compound & method & remark & activation enthalpy at 298 K (from separated reactants, singlet path) [kJ/mol] \\
\hline
homogeneous gas-phase protolytic reaction between SiHCl3 and HBr producing SiBrCl3 and H2 & PBE0-D3(BJ)//ωB97X-D3(BJ) & the same calculation in ωB97M-V missed its lab check on activation energies & 155.8 \\